DFT results

- orthorhombic Ca₂Cs₂H₂ClF₃ [Fmmm]: MS0 (remark: doubtful: the cell and its end members may not have kept one structure) energy of mixing from CsCaHF2 and CsCaHCl2 in the P4/mmm structure 36.54 meV/atom
- NaCaClBr2 [Cmcm]: r2SCAN+D3(BJ) (remark: doubtful: it includes the strain energy of another functional's geometry) formation energy -2.36 eV/atom